Simulation summary

InGaZnO$_{4}$ quenched into the amorphous state at 270 K ps⁻¹, Zn atom (bonded to 3 O at 1.84 to 1.94 Å), undefected host, quenched structure no. 2 by HSE06 on r2SCAN geometries (remark: such values missed their lab check; a learned potential made the glass) => zinc-67 quadrupolar coupling C_Q 48.3 MHz
alpha-quartz silica (No. 154), fluorine–carbon defect pair (F$_{\mathrm{O}}$–C$_{\mathrm{Si}}$), charge 0, spin 1/2, about C1 symmetry, nucleus: Si with 4 O at 1.61 to 1.64 Å, 2.66 Å from the atom with the most spin by PBEsol on HSE06 geometries (remark: the isotropic part lacks core polarization) => ²⁹Si Fermi contact term -7.48 MHz, silicon-29 dipolar hyperfine coupling constant (A∥ − A$_{iso}$)/2 -1.70 MHz